DFT results

Compound & Symmetry & System & Method & Remark & log₁₀ K$_{pair}$ at 100 °C (dilute-limit equilibrium ratio of pair concentration to the product of isolated-solute concentrations, all per host atom) & log₁₀ K$_{pair}$ at 400 °C (dilute-limit equilibrium ratio of pair concentration to the product of isolated-solute concentrations, all per host atom) \\
\hline
Cu & Fm$\bar{3}$m, No. 225 & Al_Cu–Ti_Cu defect pair, 108 atoms in the defect-free supercell & r²SCAN & not checked against measurements; only an order of magnitude, with no vibrational entropy & 1.7 & 1.6 \\
Al & Fm$\bar{3}$m, No. 225 & complex of substitutional Cu_Al with off-centre S_Al, 108 atoms in the defect-free supercell & PBEsol on rescaled r2SCAN geometries & not checked against measurements; takes r2SCAN's k-mesh correction, which is too large for this functional; may include binding to the vacancy beside S; may not be converged with the k-mesh; only an order of magnitude, with no vibrational entropy & 2.2 & 1.7 \\
CuAl2 & I4/mcm & Ti-C pair (Ti on Al's site and interstitial C), θ phase structure, 96-site supercell & PBEsol on rescaled r2SCAN geometries & not checked against measurements; the interaction reaches far, so further shells and periodic images may matter; may not be converged with the k-mesh; only an order of magnitude, with no vibrational entropy & 4.3 & 2.9 \\